{"formula": "densified form of amorphous SiO₂", "case": "one NO molecule", "xc": "PBE0-D3(BJ) on r2SCAN+rVV10 geometries", "remark": "not checked against measurements; the glass is a bond-switching model; the search can miss sites where the gas takes an electron or reacts", "solution energy at the lowest site (from the free gas, negative if bound, median over 5 cells) [eV]": -0.02}